Q: What does r2SCAN meta-GGA give for ZrMg3O5 [Cmcm, no. 63]?
A: The D_calc is 4.51 g/cm³, the signed distance to the hull of all other phases (positive above) is 67 meV/atom and the cohesive energy E_c is 5.94 eV atom⁻¹.

Q: What does r2SCAN+U give for MgCu3Ge2O8 [P4_32_12, no. 96]?
A: The D_calc is 5.61 g/cm³ and the signed distance to the hull of all other phases (positive above) is 30 meV/atom.

Task: estimate the r2SCAN meta-GGA result for SnCoSi2 [Pmmn, no. 59].
Answer: D_calc 6.01 g/cm³, signed distance to the hull of all other phases (positive above) 84 meV/atom, cohesive energy E_c 4.55 eV atom⁻¹ and density of states at the Fermi level 0.38 per eV per atom

Task: estimate the r2SCAN meta-GGA result for AgSbS2 [Fd-3m].
Answer: D_calc 5.72 g/cm³, signed distance to the hull of all other phases (positive above) 70 meV/atom and cohesive energy E_c 3.02 eV atom⁻¹
In the lab, AgSbS2 (miargyrite, C2/c) shows a density of 5.25 g/cm³.

Task: estimate the r2SCAN meta-GGA result for Ti5Mn4 [C2/m].
Answer: D_calc 5.86 g/cm³, signed distance to the hull of all other phases (positive above) 26 meV/atom, cohesive energy E_c 4.12 eV atom⁻¹ and density of states at the Fermi level 0.78 per eV per atom

Task: estimate the r2SCAN meta-GGA result for In2ZnGeN4 [Pc, no. 7].
Answer: D_calc 6.60 g/cm³, signed distance to the hull of all other phases (positive above) 16 meV/atom and cohesive energy E_c 3.86 eV atom⁻¹

Task: estimate the r2SCAN meta-GGA result for Ga8CrTi15 [P-6m2, no. 187].
Answer: D_calc 5.75 g/cm³, signed distance to the hull of all other phases (positive above) 21 meV/atom, cohesive energy E_c 4.45 eV atom⁻¹ and density of states at the Fermi level 0.52 per eV per atom

Task: estimate the r2SCAN+U result for ReMo2Ba4O12 [R-3m, no. 166].
Answer: D_calc 7.05 g/cm³ and signed distance to the hull of all other phases (positive above) 30 meV/atom